V3Cr3Ge2 (Pmm2), +1.5% shear strain between [010] and [001] by SOGGA => DOS within ~0.2 eV of EF 0.482 states/eV per atom
Zr3TiTa6Si8 (P1) by r²SCAN => formation energy per atom -0.82 eV per atom
Ga4Fe5Mn (P4/mmm), +1.12% shear strain between [100] and [001] by SevenNet-l3i5 (machine-learned potential) => strain energy 0.433 meV per atom, shearing stress 0.994 GPa
CeLi3Sb2 (P-3m1), +2.4% shear strain between [11-20] and [1-100] by WC => maximum local spin moment 0.803 μB, strain energy 1.564 meV per atom, shearing stress 0.964 GPa
Sc3Au2Ga4 (C2/m) by r²SCAN => DOS within ~0.2 eV of EF 0.470 states/eV per atom
Ni2PdHfSi4 (Pm), +2.4% uniaxial strain along [001], other dimensions held by DFT-LDA => DOS within ~0.2 eV of EF 0.455 states/eV per atom
RbLiMoO4 (P31c) by GGA-PBEsol (remark: doubtful) => harmonic average of the effective mass of holes over crystal directions 3.662 mₑ
fcc Ir (Fm-3m), -1.5% biaxial strain in the (110) plane by DFT-LDA => DOS within ~0.2 eV of EF 0.842 states/eV per atom, mean carrier speed at the Fermi energy 8.408 10⁵ m/s, strain energy 17.60 meV per atom, average in-plane stress (tensile positive) -13.76 GPa